First-principles data

NbW3Se6Te2 in P-6m2 (+1.6% uniaxial strain along [1-100], other dimensions held) was studied in r2SCAN+D3(BJ), where its average distance from each atom to its closest neighbor equals 2.600 Å, its d_min(Se–first shell) equals 2.544 Å and its longest Se bond length in the first coordination shell equals 2.556 Å. Within r2SCAN+D3(BJ), trigonal CdAl2SnO6 in No. 164 (+2% (0001) biaxial strain, out-of-plane dimension fixed) is found to have an average distance from each atom to its closest neighbor of 1.922 Å, a d_min(Al–first shell) of 1.701 Å and a longest Al bond length in the first coordination shell of 1.917 Å. Within DFT-HSE06, orthorhombic Na2SnS2Te in No. 44 (cell parameters taken from Ag2SnS2Te) is found to have an average distance from each atom to its closest neighbor of 2.479 Å and an average distance from the Na site to its 4 nearest neighbors of 2.685 Å. trigonal Cd2SnS2Te in No. 156 (cell parameters taken from Pb2SnS2Te) was studied in DFT-r2SCAN, where its average distance from each atom to its closest neighbor equals 2.695 Å and its average distance from the Cd site to its 6 nearest neighbors equals 3.090 Å. Within DFT-r2SCAN, cubic ZrCo7 in No. 225 (cell parameters taken from ZrIr7) is found to have an average distance from each atom to its closest neighbor of 2.760 Å and an average distance from the Co site to its 12 nearest neighbors of 2.760 Å. Within DFT-r2SCAN, hexagonal Ta6AlGaP in No. 174 (cell parameters taken from Zr6AlGaP) is found to have an average distance from each atom to its closest neighbor of 2.702 Å and a mean first-shell distance at the Ta site of 3.067 Å. Within DFT-PBEsol, Ti2ZrCo3 in P4/mmm (on the lattice of Hf2ZrCo3) is found to have an average distance from each atom to its closest neighbor of 2.640 Å and an average distance from the Ti site to its 8 nearest neighbors of 2.618 Å. monoclinic ordered Zr0.5Hf0.5WC2 in No. 12 (cell parameters taken from ZrW2TiC4) was studied in DFT-r2SCAN, where its average distance from each atom to its closest neighbor equals 2.189 Å and its average distance from the Hf site to its 6 nearest neighbors equals 2.251 Å. Within DFT-r2SCAN, orthorhombic IrRh3Pt12 in No. 44 (cell parameters taken from IrRh3Al12) is found to have an average distance from each atom to its closest neighbor of 2.505 Å and a mean first-shell distance at the Pt site of 2.717 Å. Within DFT-r2SCAN, rhombohedral Mg4Au3Sn in No. 166 (cell parameters taken from Mg4Au3Ga) is found to have an average distance from each atom to its closest neighbor of 2.753 Å and an average distance from the Sn site to its 14 nearest neighbors of 3.058 Å. Within DFT-r2SCAN, Ta2NbN3 in P-6 (+1.5% biaxial strain in the (0001) plane, other dimensions held) is found to have an average distance from each atom to its closest neighbor of 2.101 Å, a d_min(N–first shell) of 2.055 Å and a longest N bond length in the first coordination shell of 2.206 Å. Within DFT-HSE06, Co4Sb4SeS3 in R3 (on the lattice of Ir4Sb4SeS3) is found to have an average distance from each atom to its closest neighbor of 2.482 Å and an average distance from the Co site to its 6 nearest neighbors of 2.528 Å. Within DFT-PBEsol, tetragonal ordered Cd0.5Hg0.5SiP2 in No. 82 (cell parameters taken from MgHgSi2P4) is found to have an average distance from each atom to its closest neighbor of 2.321 Å and an average distance from the Cd site to its 4 nearest neighbors of 2.530 Å. A15 Zr3Au in No. 223 (+3% (111) biaxial strain, out-of-plane dimension fixed) was studied in DFT-r2SCAN, where its average distance from each atom to its closest neighbor equals 2.884 Å, its d_min(Au–first shell) equals 3.105 Å and its longest Au bond length in the first coordination shell equals 3.180 Å. Within DFT-r2SCAN, tetragonal CaNi2GeSi in No. 129 (cell parameters taken from CaPt2GeSi) is found to have an average distance from each atom to its closest neighbor of 2.607 Å and a mean first-shell distance at the Ni site of 2.462 Å. Within DFT-r2SCAN, monoclinic TaTiW4 in No. 12 (+1.6% strain along [010], no Poisson relaxation) is found to have an average distance from each atom to its closest neighbor of 2.743 Å, a d_min(Ti–first shell) of 2.805 Å and a longest Ti bond length in the first coordination shell of 2.812 Å.